## Ti3W (Pm-3n)
r²SCAN results
volume: 17 Å³/atom